an isolated slab with 6 metal-atom layers built from bulk P42/nmc ZrO$_{2}$ in the (001) orientation (Miller indices based on a 3.6 × 3.6 × 5.2 Å unit cell, each surface carrying 2 extra O in peroxide form per 26 Å² cell) was studied in one-shot HSE06 on r2SCAN+rVV10 orbitals and geometries (remark: not checked against measurements; the bare film is only metastable), where its energy change from the bare film (per O added as a peroxide, taking up O2, negative if favorable) equals 0.585 eV and its change in ionisation energy from the bare film (from the bulk band edge, mean of both faces) equals 0.22 eV. Within r2SCAN+rVV10, a free-standing (011) film of 8 cation layers cut from polar orthorhombic (Pca21) Hf0.5Zr0.5O2 (polar axis c, Hf and Zr in alternate planes, with 1 H2O taken up on each face and 1 × (H⁺ taken off on the positive face and H⁺ added on the negative face) per 37 Å² cell) (remark: not checked against measurements; the bare film is only metastable) is found to have an energy change from the bare film (per cell, taking up H2O, negative if favorable) of -4.723 eV. a freestanding (100)-oriented antipolar Pbca HfO$_{2}$ thin film with a thickness of 6 cation layers (indexed with a = 10.0 Å, b = 5.2 Å, c = 5.0 Å, coverage of 1 HF per 26 Å² on each surface) was studied in r2SCAN on r2SCAN+rVV10 geometries (remark: not checked against measurements; the bare film is only metastable), where its energy change from the bare film (per HF taken up, negative if favorable) equals -2.483 eV.